First-principles data

At the optB86b-vdW level, intermetallic Ni$_{7}$Zn$_{3}$ [C2/m, #12] (ISPIN = 1) shows a theoretical energy gap of 0.00 eV. According to BLYP, intermetallic MnCo$_{7}$ [P$\bar{6}$m2, #187] (remark: doubtful) has a theoretical energy gap of 0.00 eV. At the vdW-DF3-opt2 level, strontium lead oxide (Sr$_{4}$PbO$_{5}$) [I4, #79] shows a theoretical energy gap of 2.72 eV. According to AM05, intermetallic Ni$_{3}$Ga [I4/mmm, #139] (uniaxial strain ∥ [110]: +0.75%) has a theoretical energy gap of 0.00 eV. In the lab, unstrained Ni3Ga (Cu3Au type, Pm-3m) shows a band gap of 0 eV (a metal, no gap). At the HSE06 level, ordered K$_{0.5}$Rb$_{0.5}$LaO$_{2}$ [P$\bar{6}$m2, #187] shows a theoretical energy gap of 5.12 eV. According to rVV10, C$_{2}$N$_{2}$S$_{2}$Se [Pnma, #62] ((001) biaxial strain, ε$_{∥}$ = +3.6%, ε$_{⊥}$ = 0) has a theoretical energy gap of 1.86 eV. At the vdW-DF3-opt1 level, Al4GaP5 [I-4] shows a theoretical energy gap of 1.56 eV. At the HISS level, intermetallic VCu$_{2}$ [Immm, #71] shows a theoretical energy gap of 0.00 eV.